DFT results

Compound  Theory  Remark  Reaction energy (each species adsorbed separately) [eV]
cyclo[CH₂CH₂CH₂CH₂CH₂]* → cyclo[CH₂CH₂CH₂CH₂CH]* + H* on Ru(101̄1)  rev-vdW-DF2  not checked against measurements  -0.48
*CH₃C(O)₂CHC(CH₃)O + *O → *CH₃C(O)₂CHC(CH₂)O + *OH on Mo(110)  optB88-vdW//rev-vdW-DF2  not checked against measurements  0.65